Simulation summary

compound; case; method; remark; difference in zero-point energy between the transition state and the adsorbed state (TS minus adsorbed) [eV]; zero-point energy correction to the pre-reaction adsorption energy [eV]
amorphous-phase HfF₄; ligand transfer F* + AlCl(CH3)2 → Cl* + AlF(CH3)2, which hands Cl to a top Hf atom (originally bonded to 6 F), 1.39 nm² cell; r2SCAN+rVV10; "a ligand has nearly transferred in the adsorbed state; one site of one small amorphous model"; -0.02; 0.07